| compound | space group | system | theory | remark | magnetic moment [μB per atom] | observed |
|---|---|---|---|---|---|---|
| PtCuNi | P3m1 | - | DFT (PBEsol) | doubtful | 0.17 | - |
| Na$_{2}$MnF$_{4}$ | Fmmm, #69 | - | DFT (PBEsol) | - | 0.00 | - |
| Nb4Fe5Ge | P4/mmm | - | r2SCAN meta-GGA | - | 0.78 | - |
| neptunium nitride | Fm-3m, #225 | - | DFT (PBEsol) | - | 1.40 | saturation moment per atom = 0.7 μB (NaCl type) |
| CaRuFeGe$_{2}$ | I-4m2, #119 | - | DFT-LDA | - | 0.29 | - |
| ErAuAg$_{4}$ | F-43m, #216 | - | HSE06 hybrid DFT | not the ground state | 0.44 | - |
| V2CoNi2Si4 | P3m1 | - | SCAN+rVV10 | - | 0.17 | - |
| Mn$_{3}$STe$_{2}$ | P3m1, #156 | - | DFT (PBEsol) | - | 2.42 | - |
| Heusler Mn$_{2}$VAl | Fm-3m, #225 | - | vdW-DF-cx | doubtful | 0.48 | saturation moment per atom = 0.485 μB (L21, 5 K) |
| IrPO$_{2}$F$_{6}$ | Cmmm, #65 | - | HSE06+D3 | - | 0.20 | - |
| OsHBr$_{2}$Cl$_{4}$ | C2/m, #12 | biaxial ε$_{∥}$ = -2%, (100) plane | r²SCAN+D3(BJ) | - | 0.38 | - |
| Na$_{2}$MnTeO$_{6}$ | R3, #146 | ferromagnetic (0001) planes stacked antiferromagnetically | r2SCAN meta-GGA | - | 0.00 | - |
| CuFeBr$_{2}$I$_{2}$ | P1, #1 | biaxial ε$_{∥}$ = -1%, (010) plane | DFT (PBEsol) | - | 0.00 | - |
| FeCo$_{3}$Pd$_{3}$ | Imm2, #44 | under 4 GPa | DFT (PBEsol) | - | 1.28 | - |
| MgHf$_{2}$Ni$_{9}$ | P4/mmm, #123 | biaxial ε$_{∥}$ = +1.6%, (001) plane | DFT (PBEsol) | - | 0.07 | - |
| LaNiO$_{2}$ | P4/mmm, #123 | - | HSEsol | - | 0.24 | - |
| Mn3Sn2Se2 | R-3m | - | HSE06 hybrid DFT | - | 1.41 | - |
| GdNi$_{4}$Ga$_{2}$Al | R-3m, #166 | - | HISS | - | 0.90 | - |
| Ta$_{3}$Nb$_{2}$Fe | Cmmm, #65 | spin-polarized, FM | DFT (PBEsol) | - | 0.03 | - |
| Co6PdGe4 | P3m1 | - | PBEsol+SOC | - | 0.29 | - |
| Ti$_{2}$VMoTe$_{8}$ | Pmm2, #25 | - | r²SCAN+rVV10 | - | 0.06 | - |
| BaMoAsO$_{6}$ | P-31m, #162 | - | r2SCAN meta-GGA | - | 0.11 | - |
| La$_{3}$FeAl$_{2}$O$_{9}$ | Cmmm, #65 | uniaxial strain ε = -0.8% along [010] | DFT (PBEsol) | - | 0.08 | - |
| CoNiV$_{2}$Sb$_{4}$ | P312, #149 | - | GAM | - | 0.68 | - |